Compound & Symmetry & System & Method & Remark & Result \\
\hline
OsZr₃ & I-42m, no. 121 & - & Eliashberg theory (on r²SCAN's linear response, with PBEsol's spin-orbit correction) & - & electronic heat capacity coefficient calculated with r2SCAN, after any correction for spin-orbit interaction 22.16 mJ/(mol K²); anisotropic Eliashberg Tc with the r2SCAN functional (incl. SOC correction, if any) 9.3 K; λ 1.17; isotropic Eliashberg Tc 9.4 K; r2SCAN pairing gap variation over the Fermi surface, with spin-orbit correction if any 22 %; London magnetic penetration depth of the defect-free crystal (r2SCAN plus any SOC correction) 170 nm \\
W₂YNaO₈ & I-4, no. 82 & - & PBE0 & - & Eg^PBE0 6.19 eV \\
Ti₅Si₂C₃ MAX phase & - & - & r2SCAN meta-GGA & - & density 4.46 g/cc; decomposition energy (negative if stable) 13 meV/atom; cohesive energy (E_coh) 6.46 eV per atom; N(EF) 0.28 per eV per atom \\
La2Sc2Ga2O & I4/mmm & - & r2SCAN meta-GGA & - & bulk modulus B0 64 GPa \\
AuSiP & R3m, no. 160 & - & r²SCAN+rVV10 & - & shear modulus 43 GPa; modulus of elasticity in tension 111 GPa \\
ZnCu₂SiTe₃S & Cm, no. 8 & - & r²SCAN+rVV10 & - & density 5.52 g/cc; decomposition energy (negative if stable) 45 meV/atom; cohesive energy (E_coh) 3.44 eV per atom \\
β-MoAg₂O₄ & - & - & r²SCAN+rVV10 & - & shear modulus 13 GPa; modulus of elasticity in tension 38 GPa \\
ZnAgCa₃ & Pmc2₁, no. 26 & - & r2SCAN meta-GGA & - & net magnetization 0.00 μB/atom \\
AgMg2GaS4 & I-42m & temperature: 600, carriers: holes, doping: 19 & r2SCAN meta-GGA & - & p-type power factor anisotropy at 600 K (AMSET, best-axis peak over worst-axis value at the same doping) 3.1; peak p-type ZT at 600 K with an assumed lattice thermal conductivity 0.23; valence-band deformation potential 0.8 eV; electronic contribution to the dielectric constant as entered in AMSET 4.8; static dielectric constant εs (AMSET input) 7.3; ħω_po 45 meV \\
In₅Te & Cm, no. 8 & - & r²SCAN+rVV10 & - & formation energy -0.08 eV per atom \\
antifluorite Na2S & Fm-3m & - & G0W0@r²SCAN & - & theoretical smallest direct gap from G0W0 with spin-orbit coupling 4.77 eV; theoretical energy difference between the lowest direct and fundamental quasiparticle gaps (G₀W₀ including spin–orbit coupling) 0.00 eV \\
ordered In₀.₅Al₀.₅Sb & P-4m2, no. 115 & start: r²SCAN, carriers: electrons & G0W0@r²SCAN, with spin-orbit coupling where it matters, averaged at 300 K, over all directions & - & average electron effective mass (G0W0) 0.10 mₑ \\
Al₂Zr₃O & P4₁32, no. 213 & - & r2SCAN meta-GGA & the crystal is unstable & energy released on reaction with ice 3.97 eV per molecule \\
PbSrO₂ & P2₁/m, no. 11 & - & HSE06 hybrid DFT & - & theoretical smallest direct band-gap energy Eg,dir 3.42 eV; theoretical band gap with SOC 3.12 eV \\
TmKO₂ & R-3m, no. 166 & - & r2SCAN meta-GGA & - & shear modulus 60 GPa; modulus of elasticity in tension 150 GPa \\
Nb₃NaO₈ & Ibam, no. 72 & - & r²SCAN, harmonic & - & lowest Γ-point optical phonon frequency (r2SCAN, negative if imaginary) 85 cm-1; maximum Γ-point phonon frequency ω_max (r²SCAN, no non-analytic term correction) 863 cm-1; r2SCAN frequency of the softest cell-doubling mode (imaginary shown as negative) 64 cm-1; most negative vibrational frequency with the r2SCAN meta-GGA (0 if all frequencies are real) 0 cm-1; highest lattice vibrational frequency from the r2SCAN meta-GGA 878 cm-1; average phonon frequency (r2SCAN) 375 cm-1 \\